Calculated properties

HSE06-D3(BJ)//r²SCAN+rVV10 run on α-quartz SiO2(0001) with 9.7 Q2 silanols (OH groups) per nm², etch step (*O)SiF3 + HF(g) + HF(g) → *OH + HF(g) + SiF4(g) (HF breaking the last Si-O back bond, with a second HF as the proton's relay; once the site has reacted with 1 HF), lateral cell area of 1.44 nm² (remark: not checked against measurements; other bonds change too) finished: reaction energy from the separated reactants to the separated products = -0.24 eV, E(adsorbed products) − E(separated reactants) = -0.29 eV, energy change on desorption of both gaseous products = 0.05 eV
r²SCAN+rVV10//rev-vdW-DF2 run on H loss from adsorbed Si3H8 to give SiH3SiHSiH3* and H* on the Co/Si termination of CoSi(100) in the presence of preadsorbed Si (13.7 atoms nm⁻²), simulation cell of 1.17 nm² in the surface plane (remark: not checked against measurements; the slab's lower magnetic state isn't used) finished: ΔE of reaction with adsorbates at infinite separation = -1.16 eV